hexagonal Hf5Si3 (P63/mcm) (at the r2SCAN equilibrium geometry) was studied in LAK, where its ballistic conductance per unit area across the (0001) plane equals 0.382 ×10¹⁵ S/m², its ballistic conductance per unit area across the (10-10) plane equals 0.261 ×10¹⁵ S/m², its ballistic conductance per unit area across the (11-20) plane equals 0.259 ×10¹⁵ S/m² and its ballistic conductance per unit area across the (10-11) plane equals 0.360 ×10¹⁵ S/m².
Within TASK on r2SCAN geometries, Si3Ge (space group P-4m2) with 12.5% of the Ge atoms replaced by Al (1.5×10²¹ cm⁻³) (ordered alloy phase, periodic dopants in the neutral charge state, undoped r2SCAN lattice vectors, spin-orbit effects omitted) (remark: the same calculation in HSE06 missed its lab check) is found to have a hole effective mass from the plasma frequency of 0.353 mₑ and a bare plasma frequency ωp of 2.43 eV.
An O atom (bonded to 3 In and 2 Zn; 3.43 Å from the defect) at an O vacancy (charge 0; the missing O was bonded to 2 In and 2 Zn; nearest metals In at 1.5 Å, Zn at 1.9 Å, In at 2.6 Å, Zn at 3.0 Å and Zn at 3.0 Å) in amorphous In-Zn oxide (In:Zn = 1:2) was studied in HSE06 on r2SCAN geometries (remark: such values missed their lab check; a learned potential made the glass), where its electric quadrupole coupling constant C_Q of the O-17 nucleus equals -1.53 MHz.
A Ga atom (in C2H6Ga; bonded to 2 C, and to 2 O of the surface) of reacted GaMe3 (split into C2H6Ga (on O) and CH3 (on Ga)) on amorphous InGaZnO4 with a surface OH density of 6.9 nm⁻² (surface concentration Γ = 0.86 nm⁻²) was studied in r2SCAN ΔSCF on r2SCAN+rVV10 geometries (remark: not checked against measurements; one small patch, and a learned potential made the glass; the surface is metastable, as it has a lower form; other products may be lower), where its Ga 2p3/2 core-level shift (CLS) from gallium coordinated to 3 C in an isolated GaMe3 molecule equals -1.39 eV, its initial-state part of the Ga 2p3/2 shift (relative to Ga bonded to 3 C in gaseous GaMe3) equals -0.42 eV and its final-state (screening) part of the Ga 2p3/2 shift (relative to Ga bonded to 3 C in gaseous GaMe3) equals -0.97 eV.
Within r2SCAN+rVV10, CF2 on Si(111) whose top Si atoms each carry one H (undissociated, 0.87 molecules/nm²) (remark: at best metastable, as a reacted form is lower in r2SCAN+rVV10) is found to have a surface deformation energy of 0.01 eV, a deformation energy of the adsorbate of 0.00 eV, an interaction energy (E_int) of the distorted fragments, adsorbate and surface of -0.13 eV, a change in nonlocal dispersion energy on adsorption of -0.09 eV, a zero-point vibrational energy difference upon adsorption of 0.02 eV and a highest harmonic vibrational frequency of the adsorbate of 1201 1/cm.
an isolated pair of neutral Na and Ir atoms (lowest electronic state found, relative to the separate atoms) was studied in scalar-relativistic Hartree-Fock (remark: not checked against measurements; lacks spin-orbit coupling, which matters here), where its V(r = 0.9 Å) equals 157.6 eV, its V(r = 1 Å) equals 101.1 eV, its V(r = 1.1 Å) equals 64.45 eV, its V(r = 1.2 Å) equals 41.37 eV, its V(r = 1.3 Å) equals 27.02 eV and its V(r = 1.4 Å) equals 18.20 eV.
The etch step (*O)3Ti(OH) + HF(g) → (*O)3TiF + H2O(g) (HF replacing OH; Ti in place of the reacting Si atom) on OH-terminated SiO2(101) (α-cristobalite, single silanols, 4.9 OH nm⁻²) (1.63 nm² surface cell) was studied in r2SCAN+rVV10 (remark: the saddle covers only a later part of the step), where its zero-point correction to the activation barrier (from the start of the path) equals -0.03 eV and its ZPE correction to the transition-state energy relative to the separated reactants equals 0.12 eV.
Within LDA, boron-doped HfO2, antipolar orthorhombic phase (Pbca), 12.5% of cation sites doped, 3.12% of oxygen sites vacant as compensation (zero pressure, one Hf28B4O62 SQS) (remark: not checked against measurements) is found to have a shortest lattice parameter of the pseudocubic cell of 4.959 Å, a middle pseudocubic lattice parameter of 5.019 Å and a longest pseudocubic axis of 5.141 Å.
Sr on Si's site in GeSi3 (P-4m2) (an ordered alloy, on the 2g site with 2 Si + 2 Ge neighbours at a mean 2.38 Å) was studied in r²SCAN, where its minimum Sr–Ge interatomic distance in charge state 0 equals 2.92 Å, its off-centre displacement of the Sr atom at charge 0 equals 1.09 Å, its minimum Sr–Ge interatomic distance in charge state -1 equals 2.98 Å, its off-centre displacement of the Sr atom at charge -1 equals 1.03 Å, its minimum Sr–Si interatomic distance in charge state -2 equals 2.89 Å and its off-centre displacement of the Sr atom at charge -2 equals 1.02 Å.
the reaction CH2N* → CH2* + N* on Ru(0001) was studied in harmonic transition-state theory on optB88-vdW//rev-vdW-DF2 (remark: the same calculation in rev-vdW-DF2 missed its lab check on barriers), where its lg(k_fwd/s⁻¹) at 200 °C equals -1.1, its lg(k_fwd/s⁻¹) at 300 °C equals 1.5, its lg(k_fwd/s⁻¹) at 400 °C equals 3.3 and its log10 of the reverse rate constant in s⁻¹ at 300 °C, per site at unit coverages equals -2.4.
aniline adsorbed on amorphous Si2N2O with 1.7 NH2, 3.4 OH and 3.4 NH per nm² (coverage 0.85 per nm², intact) was studied in r2SCAN+rVV10 (remark: one small patch, and a learned potential made the glass; the surface is metastable, as it has a lower form), where its adsorbate charge state from Bader charge analysis (net charge, electron gain negative) equals 0.05 e and its adsorption-induced vacuum level shift equals 0.10 eV.
Mn on Al's site at the coherent twin boundary on (111) in Al3Sc (Pm-3m) was studied in RPBE on r2SCAN geometries (remark: not checked against measurements), where its segregation energy at the site closest to the fault plane (negative = bound) equals -0.048 eV.
Within LAK on r2SCAN geometries, an In atom (bonded to 5 O at 2.07 to 2.23 Å) in amorphous 5:1:3 indium-gallium-zinc oxide (quenched structure 2, no defects) (remark: such values missed their lab check, which had only other elements; a learned potential made the glass) is found to have a quadrupole coupling constant C_Q of ¹¹⁵In of 115 MHz.
the surface reaction Ta(NH3)Cl3* → TaCl3* + NH3* on the N termination of ε-phase TaN(10-11) was studied in harmonic transition-state theory on r2SCAN+rVV10//rev-vdW-DF2 (remark: the same calculation in rev-vdW-DF2 missed its lab check on barriers), where its lg(k_fwd/s⁻¹) at 200 °C equals 2.7, its lg(k_fwd/s⁻¹) at 300 °C equals 4.4, its lg(k_fwd/s⁻¹) at 400 °C equals 5.7 and its log10 of the reverse rate constant in s⁻¹ at 300 °C, per site at unit coverages equals -0.5.
the oxo-transfer reaction MoOCl4 + CO → MoCl4 + CO2 in the gas phase was studied in PW6B95-D3(BJ)//ωB97X-D3(BJ) (remark: the same calculation in ωB97M-V missed its lab check on activation energies; a far lower saddle may exist), where its TS enthalpy relative to isolated reactants (triplet surface, T = 298 K) equals 212.3 kJ/mol.
A Zn atom (neighbours O at 1.91, 1.95 and 2.00 Å; H at 1.70 Å; nearest metal Ga at 2.85 Å; 1.7 Å from the defect) at an O vacancy holding one H (charge +1; as H on metal; the missing O was bonded to 1 Ga and 3 Zn; nearest metals Zn at 1.7 Å, Zn at 1.9 Å, Zn at 2.1 Å, Ga at 2.7 Å and In at 3.5 Å) in amorphous 1:2:1 indium-gallium-zinc oxide was studied in HSE06 ΔSCF on r2SCAN geometries (remark: not checked against measurements; a learned potential made the glass; without the cell's charged background, about 0.2 eV higher per unit of positive charge), where its ΔEB(Zn 2p) with respect to the pristine-film Zn average equals 0.32 eV.
Within r2SCAN+rVV10, the reaction O(surface) + 2 HF(g) → 2 F(surface) + H2O(g) on rearranged surface-fluorinated m-HfO2(-111) slab bearing F, with a further 2 F substituted for each of 1.5 O atoms per nm² (1.31 nm² surface cell) (remark: not checked against measurements; a rebuilt layer, which a real surface needn't reach) is found to have a mean differential reaction energy over the range from zero to this coverage of -1.32 eV and an average reaction energy from 0.8 per nm² to this coverage of -1.33 eV.
a free pair of neutral nickel and hafnium atoms (ΔE = E_pair − ΣE_atom, lowest electronic state identified) was studied in scalar-relativistic PBE0 (remark: not checked against measurements; lacks spin-orbit coupling, which matters here), where its V(r = 1.6 Å) equals 3.429 eV, its V(r = 1.8 Å) equals -0.498 eV and its V(r = 2 Å) equals -1.753 eV.
Within rev-vdW-DF2 on r2SCAN+rVV10 geometries, one Kr atom in a-SiCN:H with 39 at.% H (modeled as Si36N22C28H54) (remark: not checked against measurements; the glass is a bond-switching model) is found to have a 5-cell median of the bottleneck energy on the easiest permeation path through the glass, relative to the permeant in vacuum of 1.00 eV and a median diffusion activation energy ED (5 cells, maximum along the most favourable pathway through the glass, measured from the most stable site) of 1.03 eV.
4H-SiC (P63mc) with B on 2.08% of the Si sites (1.0×10²¹ cm⁻³) (periodic array of neutral dopants, site beside 4 C (hexagonal), at the undoped r2SCAN lattice, site symmetry 3m, no spin-orbit coupling) was studied in LAK on r2SCAN geometries (remark: the same calculation in HSE06 missed its lab check; another form is close in energy, and other methods may prefer it), where its hole effective mass from the plasma frequency equals 1.08 mₑ and its bare plasma frequency ωp equals 1.14 eV.
An Al-on-Zr substitution in monoclinic zirconia (P21/c) (charge 0, spin 1/2, about C1 symmetry, nucleus: O with 3 Zr at 2.03 to 2.18 Å, 2.98 Å from the atom with the most spin) was studied in PBEsol on HSE06 geometries (remark: a lower, rearranged state exists), where its ¹⁷O A_iso equals -2.27 MHz, its ¹⁷O anisotropic HFCC A_aniso (A∥ = A_iso + 2A_aniso) equals -5.60 MHz, its ¹⁷O nuclear quadrupole coupling e²Qq/h equals -0.94 MHz and its atomic spin population (Voronoi partitioning) equals 0.035 electrons.
Within HSE06, orthorhombic AlLuSi (Cmcm) (r2SCAN-relaxed structure, a < c < b) is found to have a ρ₀λ product along a (constant mean free path approximation) of 12.5 ×10⁻¹⁶ Ω m², a resistivity–mean free path product for transport along b, constant-λ approximation of 30.1 ×10⁻¹⁶ Ω m², a (ρ₀λ)_c, constant mean free path of 21.1 ×10⁻¹⁶ Ω m² and a resistivity-mean free path product ρλ in the constant-λ approximation (from the orientationally averaged conductivity) of 18.7 ×10⁻¹⁶ Ω m².
Within PBEsol ΔSCF on r2SCAN+rVV10 geometries, an O atom (bonded to 2 O, and to Rh of the surface) of intact adsorbed O3 on clean Rh(111) surface (surface concentration Γ = 1.01 nm⁻²) (remark: not checked against measurements; at best metastable, as a reacted form is lower) is found to have a core-level O 1s binding-energy shift (relative to O bonded to 2 O in gaseous O3, after adding the adsorbate-free surface's work function) of -8.80 eV.
Within PBE0-D3(BJ)/SMD//B3LYP-D4, the reaction of the F⁻ anion with Ge(OH)F2–OGe(OH)3 (model compound for GeO2) that cleaves the Ge–O linkage in water (3 additional explicit water molecules, 1 M etchant, associative mechanism) (remark: this method missed its lab check) is found to have a G(reactant complex) − G(separated reactants) at 25 °C of -2.7 kJ/mol, a Gibbs free energy at 25 °C of adduct intermediate Int1 referenced to the infinitely separated reactants of -36.1 kJ/mol, a Gibbs free energy of TS2 (Ge–O bond formation) relative to the separated reactants at 25 °C of -19.4 kJ/mol, a second-intermediate free energy referenced to the free reactants (adduct, 25 °C) of -31.8 kJ/mol, a Gibbs free energy of TS3 (3 H transfers) relative to the separated reactants at 25 °C of -10.3 kJ/mol and a G_rel of the 3rd intermediate (adduct, T = 25 °C, zero at isolated reactants) of -21.3 kJ/mol.
Within scalar-relativistic LDA, a free pair of neutral hafnium and platinum atoms (ΔE = E_pair − ΣE_atom, lowest electronic state identified) (remark: not checked against measurements) is found to have a V(r = 1 Å) of 278.2 eV.
Mg on Hf's site in HfZrO4 (Pc) (net spin 1 μB at charge +1 and 0 μB at charge 0, in a metastable form at charge 0) was studied in HSE06 + one-dimensional multiphonon theory (remark: the same atoms are lower as another defect; the host also self-traps holes; from an extrapolated curve; such values missed their lab check badly, and real capture can be far faster), where its hole capture cross section by direct multiphonon emission at 300 K for the defect in charge state 0 equals 1.8e-15 cm², its hole capture cross section by direct multiphonon emission at 150 K for the defect in charge state 0 equals 1.9e-15 cm², its hole capture cross section by direct multiphonon emission at 450 K for the defect in charge state 0 equals 1.9e-15 cm², its hole capture coefficient Cp at 300 K by direct multiphonon capture, initial charge state 0 equals 1.4e-08 cm³/s and its thermal activation energy of σp near 300 K, hole capture by the defect in charge state 0 equals 0.00 eV.
The removal of one surface atom as GaF3(g) on F-substituted β-Ga2O3(010) (rearranged, initially clean, 7.3 O replaced per nm², 2 F per replaced O) (1.37 nm² surface cell) was studied in r2SCAN+rVV10 (remark: not checked against measurements; a rebuilt layer, which a real surface needn't reach; an upper bound), where its ΔE_rem (minimum over sites found, any ligands supplied by the surface) equals 4.73 eV.
an isolated W adatom on two pseudomorphic Ta layers grown on W(110) was studied in transition-state theory on PBEsol with r2SCAN+rVV10's prefactor (remark: not checked against measurements; the added element's arrangement is assumed), where its rate constant k_hop(25 °C) per path, easiest direction equals 15 s⁻¹, its rate constant k_hop(100 °C) per path, easiest direction equals 2600 s⁻¹, its rate constant k_hop(250 °C) per path, easiest direction equals 930000 s⁻¹ and its rate constant k_hop(400 °C) per path, easiest direction equals 2.4e+07 s⁻¹.
Within LC-ωPBE-D3(BJ)/SMD//B3LYP-D4, the aqueous cleavage of the Si-N bond of Si(NH2)2F-NHSiH3 (a cluster model of silicon nitride) by water (helped by HF) (3 further explicit waters, etchant at 1 mol/L, associative path) (remark: this method missed its lab check; ωB97M-V's Si-N barriers are far below those from measured etch rates) is found to have an activation free energy at 25 °C (largest rise from the reactants or any earlier minimum) of 29.1 kJ/mol and a log10 of the per-bond transition state theory rate in s⁻¹ at 25 °C in 1 M etchant of 7.7.
dissociative electron capture by CoO to give Co + O⁻ in the gas phase was studied in PBE0-D3(BJ)//ωB97X-D3(BJ) (remark: not checked against measurements), where its 0 K thermochemical limit for the reaction equals 2.53 eV.
antipolar orthorhombic (Pbca) ZrO2 with Si on 6.25% of the cation sites (clamped to the polar phase's (001) plane at +3% biaxial strain, in its own lowest orientation, one quasi-random Zr30Si2O64 cell) was studied in r²SCAN (remark: not checked against measurements), where its shortest lattice parameter of the pseudocubic cell equals 4.909 Å, its middle pseudocubic lattice parameter equals 5.211 Å and its longest pseudocubic axis equals 5.488 Å.
Within r2SCAN+rVV10, EtNH2 adsorbed on bare NiAl(110) (coverage 1.08 per nm², intact) is found to have a surface deformation energy of 0.09 eV, a deformation energy of the adsorbate of 0.02 eV, an interaction energy (E_int) of the distorted fragments, adsorbate and surface of -1.33 eV and a change in nonlocal dispersion energy on adsorption of -0.24 eV.